the third transition state in the aqueous cleavage of the Zr-O bond of Zr(OH)3-OSi(OH)3 (a cluster model of a silicate of Zr) by HF with H3O⁺, 3 further explicit waters, etchant at 1 mol/L, its parts already together, a path on which the metal first binds the new group; at this point: Zr-O breaks by B3LYP-D4/C-PCM => d(Zr–O) for the bond to the leaving group 3.339 Å, magnitude of the imaginary wavenumber 63 cm⁻¹
first transition state for Zr–O bond cleavage in ZrF3-OZr(OH)3 (ZrO2 cluster model) by HCl in water, 3 further explicit waters, etchant at 1 mol/L, its parts already together, a path on which the metal first binds the new group; at this point: Zr-Cl forms by B3LYP-D4/C-PCM => d(Zr–O) for the bond to the leaving group 2.070 Å, magnitude of the imaginary wavenumber 58 cm⁻¹, forming Zr–Cl bond distance 3.639 Å, entering group–reaction centre–leaving group angle 73 deg